Computed values

When intermetallic TaAl₂ (P6₂22) is calculated with PET-OMat-S (machine-learned potential), the mean atomic volume is 16.8 Å3/atom. We ran r2SCAN on MnWP₂O₈ (P2₁/m) and found that its total magnetic moment per atom is 0.25 Bohr magnetons per atom. When TiGeSi₂O₈ (Imm2) is calculated with rigid-ion Morse (force field), the mean atomic volume is 9.2 Å3/atom. We ran SCAN on the scandium indium nitride ScIn₃N₄ (Pm-3m) ((001) plane strained biaxially by -1.5%) and found that its total energy per atom referenced to zero strain is 6.573 meV atom⁻¹ and its mean biaxial stress (tension positive) is -5.163 GPa. When the potassium copper chromium nitride KCuCrN₂ (P-4m2) (in the unit cell of KCuWN₂) is calculated with PBEsol, the density of states N(E) averaged over approximately EF ± 0.2 eV is 0.352 states/eV per atom, the near-EF spin polarization is 99.77 % and the maximum local spin moment is 2.182 Bohr magnetons. When Ge₅Si (P3m1) is calculated with GW (G0W0 from PBE) (remark: doubtful: the step to a band edge, which was taken from another method's bands, may not hold here), the calculated smallest valence-to-conduction band gap at the same k-point is 0.981 eV. When a 2D sheet of niobium disulfide is calculated with r2SCAN, the density of states N(E) averaged over approximately EF ± 0.2 eV is 0.633 states/eV per atom. We ran PBE on the barium cadmium phosphide BaCd₂P₂ (P-3m1) (in the unit cell of BaCd₂As₂) and found that its elastic constant C33 is 70.48 GPa and its elastic constant C44 is 23.96 GPa. When Ge₂As₂Te₅ (P-3m1) ((0001) plane strained biaxially by +1.2%) is calculated with rVV10 (remark: without LO-TO splitting), the top zone-centre optical mode is 171 cm-1. We ran r2SCAN on the tungsten molybdenum chromium nitride WMo₂CrN₄ (P3m1) (remark: doubtful) and found that its density of states N(E) averaged over approximately EF ± 0.2 eV is 0.449 states/eV per atom. We ran GFN1-xTB (tight binding) on the titanium niobium nitride Ti₆NbN₇ (R-3m) and found that its mean atomic volume is 8.5 Å3/atom. When Pt4GeSi3 (Cmc21) (+1% biaxial strain in the (001) plane, other dimensions held) is calculated with r2SCAN, the density of states N(E) averaged over approximately EF ± 0.4 eV is 0.253 states/eV per atom, the total energy per atom referenced to zero strain is 3.689 meV atom⁻¹ and the mean biaxial stress (tension positive) is 3.844 GPa.